Ta2Mo [I4/mmm, No. 139], neutral H interstitial defect (H_i), 27-atom cell, Ta-rich | DFT (r2SCAN) | defect formation energy: -0.38 eV
Ca2Zn4Ga3Si [P-4m2, No. 115], neutral Zn vacancy (VZn) (site 3 of 3), 30-atom cell, from the pure elements | r²SCAN+D4 | defect formation energy: 0.40 eV
In2GeSTe2 [P3m1, No. 156], neutral In vacancy (VIn) (next to 3 S and 3 Te), 24-atom cell, from the pure elements | DFT (LDA) (remark: doubtful: it includes the strain energy of another functional's geometry) | defect formation energy: 0.65 eV
ScZrTi2P2 [I4mm], neutral Ti interstitial, 30-atom cell, from the pure elements | PET-MAD-S 1.6 (machine-learned potential) | defect formation energy: 5.29 eV
Sc3AgIn2 [P4/mmm, No. 123], neutral Ag vacancy (VAg), 24-atom cell, from the pure elements | hybrid DFT (HSE06) (remark: doubtful: it includes the strain energy of another functional's geometry) | defect formation energy: 1.32 eV
RuPt2NiAl4 [I4/mmm, No. 139], neutral Ru-on-Al antisite defect (RuAl), 32-atom cell, from the pure elements | MACE-MPA-0 (machine-learned potential) | defect formation energy: 2.32 eV
double perovskite Ca2FeSbO6, neutral Fe vacancy (VFe), 40-atom cell, from the pure elements | r²SCAN+rVV10 (remark: not the ground state; doubtful: it includes the strain energy of another functional's geometry) | defect formation energy: 7.19 eV
Pb3SnS4 [Pmn2_1, No. 31], neutral S vacancy (VS) (site 1 of 3), 32-atom cell, from the pure elements | DFT (r2SCAN) | defect formation energy: 2.35 eV
Ba2Pd3AuSn4 [P-4m2, No. 115], neutral Pd self-interstitial (Pd_i), 30-atom cell, from the pure elements | PET-OMat-S (machine-learned potential) | defect formation energy: 0.17 eV
Ba6PtS5 [C2/m, No. 12], neutral S vacancy (VS) (site 3 of 3), 36-atom cell, from the pure elements | MACE-MPA-0+D3(BJ) (machine-learned potential) | defect formation energy: 4.48 eV
HfNbNiSi2 [C2/m, No. 12], neutral Hf vacancy (VHf), 30-atom cell, from the pure elements | hybrid DFT (HSE06) (remark: doubtful: it includes the strain energy of another functional's geometry) | defect formation energy: 3.79 eV
La3Sn4Bi [I4/mcm, No. 140], neutral La vacancy (VLa) (8-fold site), 32-atom cell, from the pure elements | DFT (r2SCAN) | defect formation energy: 2.57 eV